First-principles data

hexagonal AlN (aluminum nitride) [P6$_3$mc], threading edge dislocation (TED), Burgers vector 1/3⟨11-20⟩, line along [0001], glide plane (1-100), core structure: 4 ring, dipole array with cores 18 Å apart / HSE06 on r2SCAN geometries (remark: not checked against measurements) / line energy (core and elastic parts): 2.688 eV/Å
cubic Si (silicon) [Fd$\bar{3}$m], 30° Shockley partials, Burgers vector 1/6⟨112⟩, line along ⟨110⟩, glide plane (111), core structure: glide set, with its core atoms paired along the line, dipole array with cores 18 Å apart / r²SCAN (remark: not checked against measurements) / line energy (core, elastic and stacking fault parts): 0.423 eV/Å / prelogarithmic elastic factor: 0.174 eV/Å / excess volume per unit length: 1.1 Å³/Å